First-principles data

HSE06 predicts that Ir on Si's site in β-Si3N4 (P63/m) (net spin 1 μB at charge -4 and 0 μB at charge -5) (remark: an unsure charge correction; such energies were too low in their lab check) has a vertical photoionization energy for electron emission from charge state -5 of 1.05 eV and a vertical luminescence energy for valence-band hole capture, initial defect charge -5 of 4.72 eV.
rev-vdW-DF2 predicts that splitting of Al(CH₃)F₂* into AlF₂* + CH₃* on the mixed aluminum/cobalt-terminated CoAl(110) surface (remark: this method puts whole depositions too far uphill) has a reaction energy E_rxn, non-interacting separate adsorbates of -0.30 eV.
r²SCAN+rVV10 predicts that interstitial Ti inside the layer in free-standing monolayer 2H-WS2 (remark: the same atoms are lower as another defect; not checked against measurements) has an E_form of the neutral defect relative to bulk hcp Ti of 4.23 eV.
transition-state theory on optB88-vdW//r²SCAN+rVV10 (no better than guessing on published processes) gives the initial uptake of bis(ethylcyclopentadienyl)ruthenium after the inhibitor 3-hexyne (100 Pa; a layer with a one-molecule gap in each cell wherever it stays) on clean Ru(0001) surface versus an a-TiO₂ surface with 4.1 OH groups per nm² (precursor at 10 Pa) (remark: r2SCAN+rVV10 missed its lab check on sticking probabilities; first steps on ideal surfaces, not a film's selectivity; one patch of a glass that a learned potential made; the limits are for a further step that takes 1 s or no time; this approach missed its lab check on selectivity; uptake on Ru(0001) is rough; uptake on TiO2 is rough) a lower limit of the common logarithm of the Ru(0001)-to-TiO₂ uptake-rate ratio at 150 °C of -5.5 and an upper limit of log10 of the uptake rate on Ru(0001) over that on TiO₂ at 150 °C of 5.9.
HISS predicts that normal Hf-O bond near the interface of a-HfO₂ on a-InGa₃Zn₂O₈ (3.0 Å into the amorphous HfO2 from interface 1, total charge 0, reaction: Hf-O + H2 → Hf-H + H-O) (remark: one path at one site in one model; the products have a lower arrangement; not checked against measurements) has an E_FS − E(site⁰) − E(H₂, gas) of 1.34 eV.
HSE06 on r²SCAN geometries gives a Zn atom (neighbours O at 1.90, 1.94, 2.03 and 2.09 Å; nearest metal In at 2.92 Å; 4.38 Å from the defect) at an O vacancy holding one H (charge 0; as H on metal; the missing O was bonded to 2 In, 1 Ga and 1 Zn; nearest metals Zn at 1.6 Å, In at 2.1 Å, In at 2.7 Å, Ga at 3.2 Å and Zn at 3.5 Å) in low-density a-InGaZnO₄ (ρ = 5.53 g/cm³) (remark: a learned potential made the glass; this form is never the stable one in HSE06) a s-orbital spin population in the atom's PAW sphere of 0.001 electrons, a p spin population ρ_p inside the atom's PAW sphere of 0.001 electrons and a n_d↑ − n_d↓ in the atom's PAW sphere of 0.001 electrons.
PBEsol gives Al₂O₃ (R3̄c, no. 167) (corundum-type structure, in tension along [0001], other stresses relaxed) (remark: past the first instability in r2SCAN) a true stress σ at a tensile strain of 15% of 55.5 GPa, a true stress σ at a tensile strain of 17.5% of 61.1 GPa, a true stress σ at a tensile strain of 20% of 63.6 GPa, a true stress σ at a tensile strain of 21.2% of 62.9 GPa and a true stress σ at a tensile strain of 22.5% of 61.6 GPa.
ωB97M-V/SMD//B3LYP-D4 with no outer waters predicts that [Fe(C₆H₅O₂)(H₂O)₄]2+ in water (octahedral, sextet, ligand bound by 1 phenolic O and 1 phenolic OH, protonated at coordinated phenolic O; ligand, in any protonation state: catecholate) (remark: a ligand is largely a radical, so the oxidation state is only formal) has a Wiberg bond order from Fe to the ligand's phenolic O of 0.28, a Wiberg bond order from Fe to the ligand's phenolic OH of 0.12, a lowest Wiberg index between iron and an aqua ligand of 0.17 and a highest Wiberg bond index (WBI) between Fe and a coordinated water molecule of 0.19.
CCSD(T)//ωB97X-D3(BJ) predicts that the gas-phase dissociation BMe → B + CH3 (remark: not checked against measurements) has a dissociation energy at 0 K of 3.88 eV.
rev-vdW-DF2 predicts that the Rh(111) surface covered with Me-amd ligands (1.57 nm² cell, Me-amd: N,N'-dimethylacetamidinate) has an electron work function at a surface coverage of 0.6 nm⁻² of 4.47 eV, a layer-averaged Bader charge of the adsorbates at a surface density of 0.6 nm⁻² of -0.21 e, an electron work function at a surface coverage of 1.3 nm⁻² of 3.85 eV, a layer-averaged Bader charge of the adsorbates at a surface density of 1.3 nm⁻² of -0.27 e, an electron work function at a surface coverage of 1.9 nm⁻² of 3.41 eV and a layer-averaged Bader charge of the adsorbates at a surface density of 1.9 nm⁻² of -0.31 e.
rev-vdW-DF2 gives the band of the antisymmetric Si-H stretch of SiH3 bonded to Ge (4 modes per cell) at the reacting site after the step Si2H6(g) → SiH3* + SiH3* (at neighbouring atoms of two dimers in one row (bare Ge and bare Ge)) on (001) face of silicon (2×1 structure, rest of the surface covered with H) (2.4 nm² cell) (remark: the product may have lower forms) a harmonic band position averaged over modes with intensities as weights of 2146 1/cm.
DD-r²SCAN gives the Ni(Si) defect in 4H-SiC (on the hexagonal site of Si, net spin 2 μB at charge 0 and 3 μB at charge -1) (remark: such barriers missed their lab check, and real ones can be far lower) a Marcus activation energy for hole capture by the defect in charge state -1 of 0.44 eV.
r²SCAN+rVV10 on r²SCAN geometries predicts that an extra strontium atom in CH₂-bridged organosilicate glass (SiCOH) with a CH₂ bridge fraction of 0.25 (Fermi level at mid-gap) (remark: not checked against measurements; the glass is a bond-switching model) has an equilibrium charge state of 2 e.
ωB97M-V//ωB97X-D3(BJ) predicts that the gas-phase dissociation MoCpF⁻ → MoCp⁻ + F (remark: not checked against measurements) has an energy of dissociation at 0 K of 6.09 eV.
HISS gives a doubly H-occupied O vacancy in amorphous indium gallium zinc oxide (In:Ga:Zn = 2:3:1) (mean over sites) (remark: a learned potential made the glass; not checked against measurements; in r2SCAN it would probably ionise first at some sites; a larger cell would probably lower r2SCAN's barrier at some sites) a lowest energy barrier for two metal-bonded hydrogen atoms to combine into H₂ in a single hop (charge state 0) of 1.71 eV.
r²SCAN+rVV10 gives the band of the bend of OH bonded to two Hf (the lower in wavenumber of 2 such; 2 modes per cell) at the reacting site before the step OH* + EtSH → SEt* + H2O on hydroxylated monoclinic HfO₂(1̄11) with terminal and bridging OH densities of 2.3 and 2.3 nm⁻² respectively (1.3 nm² cell) (remark: such values missed their lab check in r2SCAN+rVV10) a harmonic vibrational frequency of the band's lowest mode of 923 1/cm and a harmonic vibrational frequency of the band's highest mode of 943 1/cm.